Calculated properties

## Y4O4S3 (Cm, monoclinic)
HSE06 results
electronic permittivity: 5.28
lowest optical vibration at Γ: 67 cm⁻¹
highest vibration at Γ, with the longitudinal shift: 606 cm⁻¹

## orthorhombic barium indate
HSE06 results
electronic permittivity: 3.85
lowest optical vibration at Γ: 78 cm⁻¹
highest vibration at Γ, with the longitudinal shift: 648 cm⁻¹

## PbDy2Te4 (P2/m, monoclinic)
HSE06 results
electronic permittivity: 8.96
lowest optical vibration at Γ: 35 cm⁻¹
highest vibration at Γ, with the longitudinal shift: 166 cm⁻¹

## Pb4SnTe5 (R-3m, rhombohedral)
r2SCAN results
electronic permittivity: 26.83

## ilmenite-type LiNbO3 (R-3)
HSE06 results
electronic permittivity: 3.90
lowest optical vibration at Γ: 170 cm⁻¹
highest vibration at Γ, with the longitudinal shift: 842 cm⁻¹
expt.: LiNbO3 (R3c): electronic permittivity = 4.5 (single crystal, at 1060 nm, square of refractive index at 1.06 um)

## LiMgBN2 (I-4m2)
r2SCANh results
electronic permittivity: 2.94
lowest optical vibration at Γ: 260 cm⁻¹
highest vibration at Γ, with the longitudinal shift: 1884 cm⁻¹

## scheelite-type calcium molybdate (I41/a, tetragonal)
r2SCANh results
electronic permittivity: 3.61
lowest optical vibration at Γ: 115 cm⁻¹
highest vibration at Γ, with the longitudinal shift: 935 cm⁻¹

## Ba4SbCl5 (Immm, orthorhombic)
HSEsol results
electronic permittivity: 3.69
lowest optical vibration at Γ: 42 cm⁻¹
highest vibration at Γ, with the longitudinal shift: 193 cm⁻¹

## silver perrhenate (I41/a, tetragonal)
r2SCAN results
electronic permittivity: 4.28
lowest optical vibration at Γ: 65 cm⁻¹
highest vibration at Γ, with the longitudinal shift: 958 cm⁻¹
lowest polar vibration: 80 cm⁻¹
static birefringence: 0.2

## AlGeO3 (P-31m)
r2SCAN results
electronic permittivity: 3.30
lowest optical vibration at Γ: 202 cm⁻¹
highest vibration at Γ, with the longitudinal shift: 855 cm⁻¹
mean frequency of the polar vibrations: 345 cm⁻¹

## Li2ZnNb4O12 (P1)
r2SCAN results
electronic permittivity: 5.05
lowest optical vibration at Γ: 89 cm⁻¹
highest vibration at Γ, with the longitudinal shift: 910 cm⁻¹
lowest polar vibration: 89 cm⁻¹
static birefringence: 2.08

## Sr3Ga4O9 (Cmm2, orthorhombic)
r2SCAN0 results
electronic permittivity: 3.00
lowest optical vibration at Γ: 56 cm⁻¹
highest vibration at Γ, with the longitudinal shift: 806 cm⁻¹

## Tb4O4S3 (Amm2, orthorhombic)
r2SCANh results
electronic permittivity: 5.24
lowest optical vibration at Γ: 90 cm⁻¹
highest vibration at Γ, with the longitudinal shift: 570 cm⁻¹

## Al2Si2O7 (C2/c, monoclinic)
r2SCAN results
electronic permittivity: 2.71
lowest optical vibration: 131 cm⁻¹
highest vibration at Γ, with the longitudinal shift: 1181 cm⁻¹

## perovskite yttrium scandate
r2SCAN results
electronic permittivity: 4.35
lowest optical vibration at Γ: 96 cm⁻¹
highest vibration at Γ, with the longitudinal shift: 705 cm⁻¹

## BaPbAl4O8 (Imm2, orthorhombic)
HSE06 results
electronic permittivity: 3.18
lowest optical vibration at Γ: 64 cm⁻¹
highest vibration at Γ, with the longitudinal shift: 940 cm⁻¹

## ordered CuIn0.5Al0.5S2 (I-4, tetragonal)
r2SCANh results
electronic permittivity: 6.21
lowest optical vibration at Γ: 75 cm⁻¹
highest vibration at Γ, with the longitudinal shift: 459 cm⁻¹

## AgAl3As2Te2 (Cm)
r2SCAN results
electronic permittivity: 8.50
lowest optical vibration at Γ: 29 cm⁻¹
highest vibration at Γ, with the longitudinal shift: 392 cm⁻¹

## Ni2Mo3O8 (P63mc, hexagonal)
HSE06, on the structure from r2SCAN+U results
electronic permittivity: 5.92

## HfSnO4 (Cmmm, orthorhombic)
r2SCANh results
electronic permittivity: 3.99
lowest optical vibration at Γ: 124 cm⁻¹
highest vibration at Γ, with the longitudinal shift: 792 cm⁻¹

## NaN3 (R-3m)
r2SCANh results
electronic permittivity: 2.25
lowest optical vibration at Γ: 122 cm⁻¹
highest vibration at Γ, with the longitudinal shift: 2309 cm⁻¹
expt.: electronic permittivity = 2.2

## Zn3PBr3 (Pm, monoclinic)
HSEsol results
electronic permittivity: 4.42
lowest optical vibration at Γ: 44 cm⁻¹
highest vibration at Γ, with the longitudinal shift: 422 cm⁻¹

## Ba2SrMoO6 (P21/c)
r2SCANh results
electronic permittivity: 4.16
lowest optical vibration at Γ: 44 cm⁻¹
highest vibration at Γ, with the longitudinal shift: 799 cm⁻¹

## Cd(C5H3O2N2)(N3) (P21/c)
r2SCAN results
electronic permittivity: 2.91